Simulation summary

| formula | symmetry | case | method | remark | isotropic ²⁹Si hyperfine coupling a [MHz] | axial ²⁹Si hyperfine coupling b (A∥ = a + 2b) [MHz] |
|---|---|---|---|---|---|---|
| diamond cubic Si | Fd-3m | Ni–Ga complex (Ni_i–Ga_Si), charge 0, spin 1/2, about Cs symmetry, nucleus: Si with 4 Si at 2.36 Å, 5.88 Å from the atom with the most spin, mean of 2 alike | PBEsol on HSE06 geometries | the isotropic part lacks core polarization | -8.55 | -2.46 |